Computed values

α-alumina [R-3c, rhombohedral], pair made of Zr substituting for Al and Hf substituting for Al, charge -1, spin 1/2, about C1 symmetry, nucleus: Al with 6 O at 1.82 to 1.99 Å, 3.5 Å from the atom with the most spin by PBEsol on HSE06 geometries (remark: the isotropic part lacks core polarization) => ²⁷Al isotropic hyperfine coupling constant 29.1 MHz, ²⁷Al dipolar hyperfine coupling b (A∥ = a_iso + 2b) 0.48 MHz
wurtzite aluminum nitride, pair made of Si substituting for Al and O substituting for N, charge -1, spin 1/2, about Cs symmetry, nucleus: Al with 4 N at 1.86 to 1.89 Å, 3.04 Å from the atom with the most spin, mean of 2 alike by HSE (remark: the isotropic part lacks core polarization) => ²⁷Al isotropic hyperfine coupling constant 24.3 MHz, ²⁷Al dipolar hyperfine coupling b (A∥ = a_iso + 2b) 0.99 MHz